Within r²SCAN and r²SCAN+rVV10, defect stannite ZnIn2Se4 is found to have a static dielectric constant ε0 of 10.4.
rhombohedral MgCrTi(PO4)3 in R3c, No. 161 was studied in r²SCAN+U and HSE06, where its static dielectric constant ε0 equals 9.2.
Within r2SCAN, orthorhombic NaAgMoO4 in Pnma, No. 62 is found to have a static dielectric constant ε0 of 8.2. In experiments on NaAgMoO4 (spinel-like, Fd-3m), the static permittivity is 7.9 (ceramic, microwave frequency, sintered at 400 °C).
BaCaMgSbP in Cmc21 was studied in r²SCAN and r²SCAN+rVV10, where its static dielectric constant ε0 equals 15.3.
Within r²SCAN and r²SCAN+rVV10, orthorhombic K2P2S6 in Immm, No. 71 is found to have a static dielectric constant ε0 of 7.2.
Within r²SCAN and HSE06, orthorhombic Sr2LaCu2GaO7 in Ima2, No. 46 is found to have a static dielectric constant ε0 of 13.8.
rhombohedral Gd2O3 in R-3c, No. 167 was studied in r²SCAN and HSE06, where its static dielectric constant ε0 equals 16.8. In experiments on Gd2O3 (cubic anti-bixbyite, Ia-3), the static permittivity is 14.
Within r2SCAN, SrTe3O8 in P42/m is found to have a static dielectric constant ε0 of 22.5.
Within r²SCAN+U and HSE06, tetragonal MgNiF4 in I41md, No. 109 is found to have a static dielectric constant ε0 of 5.0.
tetragonal BaC2 in I4/mmm, No. 139 was studied in r2SCAN, where its static dielectric constant ε0 equals 10.7.
LaAu3F12 in R-3c was studied in r2SCAN, where its static dielectric constant ε0 equals 5.3.
Within PBEsol+U, orthorhombic EuZrS3 in Pnma, No. 62 is found to have a static dielectric constant ε0 of 50.9.
Within r²SCAN and r²SCAN+rVV10, cubic Sr3LaP3 in P213, No. 198 is found to have a static dielectric constant ε0 of 23.1.
Within r2SCAN, monoclinic CsCOF3 in P21/c, No. 14 is found to have a static dielectric constant ε0 of 5.2.
Within r²SCAN+rVV10 and HSE06, orthorhombic Cs2Mn3S4 in Ibam, No. 72 is found to have a static dielectric constant ε0 of 7.4.
Within r²SCAN and HSE06, Ba2PrRuO6 in C2/m is found to have a static dielectric constant ε0 of 27.5.
rhombohedral Ca2YSbO6 in R3, No. 146 was studied in r2SCAN, where its static dielectric constant ε0 equals 13.7.
Within r²SCAN and HSE06, triclinic CuNbO3F in P-1, No. 2 is found to have a static dielectric constant ε0 of 12.2.
Within r2SCAN, monoclinic CaZn3F8 in Cm, No. 8 is found to have a static dielectric constant ε0 of 7.7.
cubic Ba2GaSbO6 in Fm-3m, No. 225 was studied in r2SCAN, where its static dielectric constant ε0 equals 18.6.
orthorhombic LiSbO3 in Pnna, No. 52 was studied in r2SCAN, where its static dielectric constant ε0 equals 12.1.
Within r2SCAN, orthorhombic Sr2Ge in Pnma is found to have a static dielectric constant ε0 of 24.9.
Within r²SCAN and r²SCAN+rVV10, Pb2Fe(CN)6 in P-3 is found to have a static dielectric constant ε0 of 11.4.
trigonal HfTaMoO6 in P-31c, No. 163 was studied in r²SCAN+U and HSE06, where its static dielectric constant ε0 equals 21.7.